MoSi₂ in No. 139, vanadium substituting for silicon | r2SCAN meta-GGA (remark: not checked against measurements) | formation energy relative to that of V's most stable site (extreme Mo-rich limit, where a native defect costs no energy) 0.00 eV | formation energy relative to that of V's most stable site (extreme Si-rich limit, where a native defect costs no energy) 6.99 eV | formation energy relative to that of V's most stable site (chemical potentials midway between their two extremes) 2.57 eV